| formula | symmetry | system | theory | remark | result |
|---|---|---|---|---|---|
| indium tungsten oxide InWO3 | Pm-3m, No. 221 | initial space group R3c | DFT-PBE | doubtful | D(E) averaged from about 0.4 eV below to about 0.4 eV above EF 0.260 states/eV per atom |
| ZnCdSe2 | P3m1 | +3.6% biaxial strain in the (0001) plane, other dimensions held | DFT-r2SCAN | - | effective mass of electrons 0.10 m₀ |